First-principles data

At the DFT (r2SCAN) level, an O atom (bonded to 1 In and 2 Zn; 3.02 Å from the defect) at an O vacancy holding two H (charge +2; as one H on metal and a hydroxyl; the missing O was bonded to 2 Ga and 1 Zn; nearest metals Ga at 1.8 Å, Zn at 2.0 Å, Ga at 2.7 Å, Zn at 3.1 Å and Zn at 3.6 Å) in reduced-density amorphous InGaZnO₄ (ρ = 5.24 g cm⁻³) (remark: such values missed their lab check; a learned potential made the glass) shows a ¹⁷O quadrupolar coupling constant C_Q of 4.70 MHz and an EFG tensor asymmetry of 0.24.